Computed values

amorphous SiO2 with 4.1 OH per nm², band of the twist of CH2 bonded to C and Si (mixed with the rock of CH3 bonded to C; the higher in wavenumber of 2 such; one mode per cell) at the reacting site after the step O-H* + Si(nPr)(OMe)3 → O-Si(nPr)(OMe)2* + MeOH, 1.5 nm² cell by PBEsol (remark: not checked against measurements; one small patch, and a learned potential made the glass; the product may have lower forms) -> surface-normal component of the infrared intensity per cell 4.2 km/mol
amorphous oxide with a metal composition of In:Ga:Zn = 10:1:1, In atom (bonded to 6 O at 2.08 to 2.32 Å), defect-free, quenched sample 2 by r2SCAN with semicore states (remark: such values missed their lab check, which had only other elements; a learned potential made the glass) -> C_Q(¹¹⁵In) 265 MHz
dissociative electron attachment to gas-phase TeO(OH) forming OH⁻ and TeO by CCSD(T)//ωB97X-D3(BJ) (remark: not checked against measurements) -> 0 K thermochemical threshold energy 1.00 eV
nitrogen substituting for oxygen in amorphous indium gallium zinc oxide (In:Ga:Zn = 1:1:2), at an O site originally bonded to Ga at 1.84 Å, Ga at 1.88 Å, Zn at 1.97 Å by HSE06 (relaxed in HSE06) (remark: a learned potential made the glass; not checked against measurements, and a related check on crystals missed; one site in one model; includes a lasting rearrangement of the glass) -> trap depth Ec − Et (+/0) 0.44 eV, trap level Et − Ev (+/−) 2.04 eV, trap level Et − Ev (+/0) 2.12 eV
pristine Ru(0001), surface Ru atom (bonded to 9 Ru, and to O of the adsorbate; level with the adsorbate-free surface's top heavy atom; one of 2 alike) beside intact adsorbed MeSO3H, coverage 0.99 per nm² by r2SCAN ΔSCF on r2SCAN+rVV10 geometries (remark: its lab check passed, but had no case like this; at best metastable, as a reacted form is lower) -> Ru 3d5/2 binding energy (referenced to the Fermi level, calibrated to one measured line) 279.76 eV, Ru 3d5/2 binding energy shift relative to the substrate peak -0.23 eV, initial-state part of BE(Ru 3d5/2) − BE(substrate Ru 3d5/2) -0.17 eV, ΔBE_final(Ru 3d5/2) vs. substrate peak -0.06 eV
interstitial N solute at the [1-10] Σ11 (113) symmetric tilt grain boundary in C1 NiSi2, one solute atom per 0.72 nm² by r2SCAN (remark: not checked against measurements) -> Rice-Wang ΔW_sep per solute, no solute migration to a better surface site after cleavage (< 0 embrittling) -0.52 eV, change in work of separation per area, solute retained at the site exposed by cleavage -0.12 J m-2, interstitial free-surface segregation energy relative to bulk NiSi2, solute left where the cleavage places it (negative when bound) -2.27 eV
amorphous oxide with a metal composition of In:Ga:Zn = 4:1:1, Ga atom (neighbours O at 1.81, 1.83, 1.85 and 2.00 Å; nearest metal Ga at 2.83 Å; 2.19 Å from the defect) at an O vacancy (charge +2; the missing O was bonded to 2 In and 1 Ga; nearest metals In at 2.1 Å, In at 2.2 Å, Ga at 2.2 Å, In at 3.2 Å and In at 3.9 Å) by LAK ΔSCF on r2SCAN geometries (remark: not checked against measurements; a learned potential made the glass; without the cell's charged background, about 0.2 eV higher per unit of positive charge) -> Ga 2p BE shift vs. mean Ga BE of the defect-free film 0.44 eV
gas-phase ion-pair production with cation rearrangement (e⁻ + C2H5 → CH3CH⁺ + H⁻ + e⁻), parent molecule: ethyl radical by B2GP-PLYP-D3(BJ)//ωB97X-D3(BJ) (remark: not checked against measurements) -> 0 K thermochemical threshold energy 11.29 eV
Sn substituting for one Pd atom at a depth of 4.5 Å in Pd(111) by r2SCAN+rVV10 on rescaled rev-vdW-DF2 geometries (remark: the same calculation in rev-vdW-DF2 missed its lab check on pure metals) -> Sn-for-Pd substitution energy vs. α-Sn(s) and Pd(s) -2.38 eV
non-crystalline silicon oxycarbide containing 9 atom % C but no H (simulation cell Si42C10O64), one CO molecule, at one cell's lowest site, centred 3.19 Å from the nearest atom of the undisturbed glass, closest contact C to O 3.03 Å by r2SCAN+rVV10 (remark: not checked against measurements; the glass is a bond-switching model; for the intact gas, which may also react with the glass) -> energy of solution from the gas phase (negative if energetically favourable) -0.35 eV, zero-point vibrational energy (ZPVE) correction to the solution energy 0.03 eV
rhombohedral LaAlO3, N substituting for O, charge +3, atom: O with 1 N at 1.51 Å, 1 Al at 1.96 Å and 3 La at 2.47 to 2.85 Å, 1.5 Å from the defect by r2SCAN -> net Bader charge on O in the ground state -0.99 e, change in O Bader charge relative to the perfect crystal 0.56 e
zinc blende Al0.75Sc0.25N with Zr on 18.8% of the cation sites and compensating vacancies on 6.25% of the cation sites, stress-free, one quasi-random Al24Sc12Zr9N48 cell by r2SCAN (remark: not checked against measurements) -> lattice parameter a 4.619 Å
gaseous CF2ClBr, name: bromochlorodifluoromethane by binary-encounter-Bethe (BEB) theory on Hartree-Fock orbitals with an ωB97M-V threshold (remark: not checked against measurements) -> Maxwellian electron-impact ionization rate coefficient at Te = 2 eV 1.2e-16 m³/s, Maxwellian electron-impact ionization rate coefficient at Te = 3 eV 1.2e-15 m³/s, Maxwellian electron-impact ionization rate coefficient at Te = 5 eV 9.6e-15 m³/s, Maxwellian electron-impact ionization rate coefficient at Te = 10 eV 5.7e-14 m³/s
CdTe (F-43m), in tension along [100], other stresses relaxed by PBEsol -> true stress at 15% elongation 4.83 GPa, true stress at 17.5% elongation 5.79 GPa, true stress at 20% elongation 6.77 GPa, true stress at 22.5% elongation 7.73 GPa, true stress at 25% elongation 8.67 GPa, true stress at 27.5% elongation 9.55 GPa
m-HfO2 (100) slab in vacuum (P21/c, 12 cation layers), bare by r2SCAN+rVV10 (remark: not checked against measurements) -> layer-averaged bond length for cation layer 1 (layer 1 outermost, both faces averaged) 2.074 Å, layer-averaged bond length for cation layer 2 (layer 1 outermost, both faces averaged) 2.121 Å, layer-averaged bond length for cation layer 3 (layer 1 outermost, both faces averaged) 2.126 Å, layer-averaged bond length for cation layer 4 (layer 1 outermost, both faces averaged) 2.125 Å, layer-averaged bond length for cation layer 5 (layer 1 outermost, both faces averaged) 2.125 Å, layer-averaged bond length for cation layer 6 (layer 1 outermost, both faces averaged) 2.125 Å
bare W(110) surface, (tert-butylimido)tris(dimethylamido)tantalum adsorbed on a full inhibitor layer of aniline (bound by aniline → C6H6N* + ½ H2; 2.0 per nm²), less one molecule per cell,, 1.48 nm² cell by optB88-vdW//r2SCAN+rVV10 (remark: not checked against measurements) -> energy change on adsorption of the intact molecule (negative if bound) -2.14 eV
α-AlF3(01-12) at its fivefold-coordinated site, ligand transfer F* + TiCl4 → Cl* + TiFCl3, which hands Cl to a top Al atom (originally bonded to 5 F), 1.92 nm² cell by r2SCAN+rVV10 (remark: this method missed its lab check on barriers; a higher saddle may lie on the way; a lower path may exist; the saddle may be that of another motion) -> barrier height measured from the adsorbed state 1.15 eV, transition-state energy relative to the separated reactants -0.47 eV, reverse barrier from the adsorbed products 0.06 eV
hydroxylated monoclinic ZrO2(-111), with 4.5 bridging OH per nm², etch step *Zr + *OH + HCl(g) → *Zr-Cl + H2O(g) (HCl turning OH into H2O), 1.33 nm² cell by HSE06-D3(BJ)//r2SCAN+rVV10 (remark: not checked against measurements; no saddle was found) -> overall barrier including desorption (largest rise from any state to a later one) 1.21 eV
an isolated pair of neutral Zn and Tl atoms, lowest electronic state found, classical scattering by the repulsive part of the potential, by centre-of-mass energy by scalar-relativistic ωB97M-V (remark: not checked against measurements) -> cross section for momentum transfer at an energy of 100 eV 4.82 Å², cross section for momentum transfer at an energy of 300 eV 3.11 Å², cross section for momentum transfer at an energy of 1000 eV 1.74 Å², cross section for momentum transfer at an energy of 3000 eV 0.966 Å²
reaction Pt(acac)2(g) + 2 SiH3Cl(g) → PtSi(s) + 2 CH3C(O)CHCCH2(g) + SiCl2(g) + 2 H2(g) + 2 H2O(g), acac: acetylacetonate by r2SCAN+rVV10//rev-vdW-DF2 (remark: this method missed its lab check, putting depositions too far uphill) -> electronic energy change of the reaction, ΔE 2.60 eV, reaction free energy at 200 °C with each gas at 1 bar -0.72 eV, reaction free energy at 300 °C with each gas at 1 bar -1.37 eV, reaction free energy at 400 °C with each gas at 1 bar -2.01 eV
alpha-Ge, Te at a substitutional site by HSE06 -> shortest Te–Ge separation, defect charge +1 2.68 Å, Te displacement from the ideal lattice site, charge state +1 0.04 Å
an isolated pair of neutral S and As atoms, lowest electronic state found, relative to the separate atoms by scalar-relativistic Hartree-Fock (remark: not checked against measurements) -> E_int at R = 1.8 Å -0.434 eV, E_int at R = 2 Å -1.329 eV
Al(CH3)2I* → Al(CH3)2* + I* on Mo(111) by harmonic transition-state theory on r2SCAN+rVV10//rev-vdW-DF2 (remark: the same calculation in rev-vdW-DF2 missed its lab check on barriers) -> log10 of the forward rate constant in s⁻¹ at 200 °C 11.0, log10 of the forward rate constant in s⁻¹ at 300 °C 11.2, log10 of the forward rate constant in s⁻¹ at 400 °C 11.3, 300 °C reverse rate constant per site at unit coverages, log10(k/s⁻¹) 6.1, base-10 logarithm of the reactive sticking coefficient at 300 °C 0.0
Si–O bond-breaking reaction with two HF in aqueous etching of SiO2, modeled by the Si(OH)3-OSiH3 cluster, 3 further explicit waters, etchant at 1 mol/L, its parts already together, associative path by ωB97M-V/SMD//B3LYP-D4 (remark: this method missed its lab check) -> activation free energy at 25 °C (largest rise from the reactants or any earlier minimum) 57.1 kJ/mol, log₁₀(k_TST/s⁻¹) per bond (25 °C, [preassociated etchant] = 1 M) 2.8
hydrogen transfer from CH2NH* to the Sc/Si-terminated ScSi(010) surface (c < a < b axis convention) to give CHNH* and H* by harmonic transition-state theory on r2SCAN+rVV10//rev-vdW-DF2 (remark: the same calculation in rev-vdW-DF2 missed its lab check on barriers) -> log10 of the forward rate constant in s⁻¹ at 200 °C 5.8, log10 of the forward rate constant in s⁻¹ at 300 °C 7.1, log10 of the forward rate constant in s⁻¹ at 400 °C 8.0, 300 °C reverse rate constant per site at unit coverages, log10(k/s⁻¹) 6.2, base-10 logarithm of the reactive sticking coefficient at 300 °C 0.0
gaseous MoF3Cl, name: chlorotrifluoromolybdenum by CCSD(T)//ωB97X-D3(BJ) (remark: not checked against measurements) -> adiabatic IE 9.32 eV, EA_vert 1.13 eV, AEA 2.57 eV, E(neutral) − E(anion) at the anion's equilibrium geometry 3.98 eV
Sn on W's site beside a vacancy of Se in free-standing monolayer 2H-WSe2 by HSE06 (remark: such sites, shapes and spins missed their lab check) -> total spin magnetisation (q = +1) 1 Bohr magnetons, distance from Sn to the nearest Se atom, charge state q = +1 2.61 Å, Bader net charge on tin in charge state +1 0.83 e, distance from Sn to the nearest Se atom, charge state q = 0 2.66 Å, Bader net charge on tin in charge state 0 0.86 e, total spin magnetisation (q = -1) 1 Bohr magnetons
amorphous InGaZnO4 of low density (5.53 g/cm³), Ga atom (bonded to 5 O; 3.62 Å from the defect) at an O vacancy (charge +2; the missing O was bonded to 1 In and 2 Ga; nearest metals In at 2.3 Å, Ga at 2.5 Å, Zn at 2.9 Å, Ga at 3.1 Å and Ga at 3.5 Å) by r2SCAN (remark: not checked against measurements; a learned potential made the glass; without the cell's charged background, about 0.2 eV higher per unit of positive charge; with the core hole its sign may differ) -> Ga 1s binding energy shift without final-state effects, relative to the Ga average in the defect-free film 0.52 eV, defect-induced initial-state shift in the Ga 1s binding energy of the same atom 0.10 eV
wurtzite AlN (P63mc), Ge–C complex (Ge(Al)–C(N)), in its lowest form at each charge by DD-r2SCAN (remark: not checked against measurements) -> lowest eigenvalue of the elastic dipole tensor in charge state -2, with the Fermi level at the VBM (positive for lattice expansion) 8.8 eV, intermediate principal double-force moment of the defect (elastic dipole, positive = expansive), charge -2, Fermi level at the top of the valence band 21.5 eV, maximum eigenvalue of the elastic dipole tensor Pij for q = -2 and EF = E_VBM (positive = expansive) 21.8 eV
SiC (P63mc), Ti_Si substitutional defect at a (0001) double Shockley SF (DSSF) with (6,2) stacking, 4H polytype, Zhdanov numbers counted towards the Si face, charge 0 by r2SCAN (VASP) -> net atomic charge of Ti from Bader analysis, site nearest the fault plane 1.8 e, minimum Ti–C separation for the site nearest the fault plane 1.998 Å, off-site shift Δr(Ti) at the site closest to the fault 0.00 Å, titanium Bader net charge away from the fault (bulk-like site) 1.8 e, d_min(Ti–C) far from the fault 2.001 Å, off-site shift Δr(Ti) at a site remote from the fault 0.05 Å
the gas-phase reaction Al(C2H5)2(dmap) → Al(C2H5)2 + dmap, dmap: 1-dimethylamino-2-propoxide by r2SCAN-D4//PBE0-D3(BJ) (remark: not checked against measurements) -> reaction enthalpy at 298 K 528.1 kJ/mol
β-Si3N4, interstitial C, charge -1, Cs symmetry by PBEsol at r2SCAN's lattice -> bond length r(C–N) in the defect centre 1.459 Å